Crystal	Space group	Case	Functional	Minimum distance between the two iron atoms [Å]
orthorhombic Fe2Se27Zn25	Imm2	near pair	r²SCAN	4.039